Computed values

HfO2/SiO2 on a (110)-oriented silicon substrate, Hf atom (bonded to 6 O at 1.94 to 2.20 Å; 2.8 Å from the defect's centre; 3.1 Å into the amorphous HfO2 from the SiO2/HfO2 interface nearest the channel's lower face) at interstitial H (charge +1; 1.0 Å into the amorphous HfO2 from the SiO2/HfO2 interface nearest the channel's lower face) in a stack by PBEsol ΔSCF on HSE06 geometries (remark: atoms' shifts narrowly missed their lab check; one small model of the interface; a final state kept from drawing electrons into an empty level; the frozen core made Hf's shifts 21% too large in test molecules) -> EB − ⟨EB⟩ for Hf 4f (average taken inside the amorphous HfO2 without the defect) 0.53 eV, Hf 4f initial-state shift with respect to the average binding energy in the interior of the amorphous HfO2 without the defect 0.50 eV, core-hole relaxation contribution to the Hf 4f chemical shift vs. the defect-free a-HfO2 interior average 0.03 eV
monoclinic HfO2(001) on amorphous SiO2, Hf atom (bonded to 7 O at 1.93 to 2.63 Å and 1 H at 1.96 Å; bonded to the added H; 1.3 Å into the monoclinic HfO2 from the interface) at interstitial H (charge -1; 1.2 Å into the monoclinic HfO2 from the interface) in a stack by HSE06 ΔSCF (remark: atoms' shifts narrowly missed their lab check; one small model of the interface; the frozen core made Hf's shifts 21% too large in test molecules) -> Hf 4f core-level shift relative to the same atom in the defect-free structure -0.52 eV
amorphous HfO2 between TiN(001) electrodes with 5.2 more O per nm², Hf atom (bonded to 7 O at 2.06 to 2.34 Å and 1 N at 2.75 Å; bonded to the added N; 3.4 Å into the amorphous HfO2 from the electrode's outer plane) at N on O's site (2.1 Å into the amorphous HfO2 from the electrode's outer plane) in a stack by r²SCAN ΔSCF (remark: atoms' shifts narrowly missed their lab check; one small model of the interface; the stack has a lower, rebuilt form; the frozen core made Hf's shifts 21% too large in test molecules) -> Hf 4f core-level shift relative to the same atom in the defect-free structure -0.06 eV
orthorhombic Hf0.5Zr0.5O2(100) on amorphous Al2O3, Hf atom (bonded to 6 O at 1.97 to 2.44 Å; 1.3 Å into the orthorhombic Hf0.5Zr0.5O2 from the interface) in a stack by HSE06 ΔSCF (remark: atoms' shifts narrowly missed their lab check; one small model of the interface; the alloy is an ordered stand-in; the frozen core made Hf's shifts 21% too large in test molecules) -> Hf 4f core-level shift relative to the mean binding energy inside orthorhombic Hf0.5Zr0.5O2 -0.11 eV